According to transition-state theory on r2SCAN+rVV10, the reaction O-H* + Ru(cymene)(chd) → O-Ru(cymene)(chd·H)* (Ru(cymene)(chd) = (1,3-cyclohexadiene)(p-cymene)ruthenium) at a full inhibitor layer of acetic acid (bound by AcOH + OH* → C2H3O2* + H2O; 3.4 per nm²), less one molecule per cell, on a-SiO$_{2}$ with an OH site density of 4.1 sites/nm² (1.45 nm² periodic slab, gas held at 10 Pa) (remark: not checked against measurements; an unconfirmed saddle; one patch of a glass that a learned potential made; the slab has a lower form; with estimated vibrations) has an Arrhenius activation energy of the reaction from the adsorbed state at 250 °C of 0.68 eV, a log10 of the prefactor of the reaction from the adsorbed state in s⁻¹ at 250 °C of 12.5, a log10(k/s⁻¹) from the adsorbed state at 250 °C of 6.0 and a lg(r$_{f}$ / s⁻¹) per site, reverse reaction excluded, T = 250 °C of -1.6.